## low-density amorphous InGaZnO4 (4.75 g/cm³), In atom (neighbours O at 2.07, 2.10, 2.10 and 2.44 Å; H at 1.80 Å; nearest metal Ga at 3.05 Å; 1.8 Å from the defect) at interstitial H (charge -1; as H on metal; nearest metals In at 1.8 Å, Ga at 3.0 Å, Ga at 3.0 Å, In at 3.0 Å and Zn at 3.1 Å)
LAK ΔSCF on r2SCAN geometries results
remark: not checked against measurements; a learned potential made the glass; usually not the lowest form at this charge; without the cell's charged background, about 0.2 eV higher per unit of positive charge
In 3d core-level binding energy shift relative to the In average in the defect-free film: -0.52 eV